First-principles data

PBE0 run on CsInMoWO8 [#156], Cs_i^× center, 36-atom cell finished: computed largest energy gap near the Fermi level = 4.568 eV, computed occupied-unoccupied gap = 1.491 eV, net spin magnetic moment per cell = 1 μ_B, highest spin moment of any atom = 0.154 μ_B
PBE run on (010)-oriented CaF2 surface [#26], 12.5 Å film finished: surface energy σ = 0.63 J/m^2; vs observed: CaF2 (fluorite, Fm-3m): surface energy = 0.45 J/m² (controlled cleavage)
HSE06 run on VSnS4 [P2/m], sheet, 3 layers finished: total magnetic moment per atom = 0.17 μ_B/atom
PBE+D4 run on ordered In0.5Al0.5N [#156], Al_In^× center, 36-atom cell, from the pure elements (remark: doubtful: it includes the strain energy of another functional's geometry) finished: defect formation energy = -3.47 eV
PBE run on TaNbS2Se2 [C2/m] (remark: doubtful: it includes the strain energy of another functional's geometry) finished: ΔHf = -0.95 eV per atom
MS2 run on BiSbSTe2 [#160], free-standing 2D crystal, 2 layers (remark: doubtful) finished: electron affinity (EA) = 5.49 eV
PET-OMAD-S (machine-learned potential) run on ZnGeCSe [#160], Cl_Se center, 1 in 7 finished: energy of substitution = -0.71 eV
PET-OMAD-S (machine-learned potential) run on PtAu [#166], V_Au^× center, 32-atom cell, Au-rich finished: defect formation energy = 0.68 eV